Simulation summary

PET-OMat-S (machine-learned potential) run on Zr3AlC (space group Cmcm) finished: K_0 = 121 GPa
r²SCAN run on CaSnSe2 (space group P4/mmm) finished: K_0 = 53 GPa
GGA-PBEsol run on ZrTiGe2O8 (space group I-4) finished: K_0 = 219 GPa
MACE-MPA-0 (machine-learned potential) run on Na2Pb2S3 (space group C2/m) finished: K_0 = 25 GPa
PET-OMAD-S (machine-learned potential) run on Ru4Pd4Sb3As (space group P-43m) finished: K_0 = 166 GPa
HSE run on Ti4AuN3 (space group P63/mmc) finished: K_0 = 237 GPa
GGA-PBEsol run on W2Fe3Si (space group P63/mmc) finished: K_0 = 283 GPa
MACE-MPA-0 (machine-learned potential) run on CoNi4Cu5 (space group C2/m) finished: K_0 = 159 GPa
GGA-PBEsol run on GaAl3BAs5 (space group R3m) finished: K_0 = 77 GPa
PET-OMAD-S (machine-learned potential) run on Mg2Cd8S6Te3Se (space group Pm) finished: K_0 = 50 GPa
GGA-PBEsol run on V3C (space group Cmcm) finished: K_0 = 264 GPa
GGA-PBEsol run on RbNbCl6 (space group R-3m) finished: K_0 = 9 GPa
rVV10 run on WMoSeTe3 (space group Pmn21) finished: K_0 = 42 GPa
MACE-MPA-0 (machine-learned potential) run on Zn3Cd3SeSTe4 (space group Cm) finished: K_0 = 43 GPa
r²SCAN run on GdLuTi4Ir4 (space group Cmmm) finished: K_0 = 157 GPa
GGA-PBEsol run on SrScAgSeTe2 (space group Cmcm) finished: K_0 = 49 GPa
SevenNet-l3i5 (machine-learned potential) run on Sc8AlIn3Se4 (space group R-3m) finished: K_0 = 80 GPa
GGA-PBEsol run on M-yttrium tantalate (space group C2/c) finished: K_0 = 164 GPa
GGA-PBEsol run on CsNa2TaS4 (space group I-42m) finished: K_0 = 22 GPa
PET-OMat-S (machine-learned potential) run on Ti6TaIn5 (space group Cmmm) finished: K_0 = 100 GPa
GGA-PBEsol run on CsAlSe2 (space group C2/c) finished: K_0 = 15 GPa
MACE-MPA-0 (machine-learned potential) run on Pd3PtO2Cl4 (space group C2/m) finished: K_0 = 26 GPa
MACE-MPA-0 (machine-learned potential) run on MgCd2ZnO4 (space group C2/m) finished: K_0 = 138 GPa
GGA-PBEsol run on SrCa2N2 (space group P-3m1) finished: K_0 = 69 GPa
EAM (force field) run on Co5Pt6Ni (space group Immm) finished: K_0 = 232 GPa
GGA-PBEsol run on La3GaO (space group P4/mmm) finished: K_0 = 59 GPa
SevenNet-0+D3(BJ) (machine-learned potential) run on Cs3RbLi4Si2O8 (space group P1) finished: K_0 = 44 GPa
PET-OMat-S (machine-learned potential) run on CoPtNi2 (space group I4/mmm) finished: K_0 = 178 GPa
PET-OMAD-S (machine-learned potential) run on Au3Ag2 (space group P4/m) finished: K_0 = 137 GPa
PET-OMat-S (machine-learned potential) run on Pd6NiIn5 (space group Immm) finished: K_0 = 113 GPa
GGA-PBEsol run on TaMnFeSn (space group F-43m) finished: K_0 = 230 GPa
PET-MAD-S 1.6 (machine-learned potential) run on Ba4Mo2S5O3 (space group C2/m) finished: K_0 = 78 GPa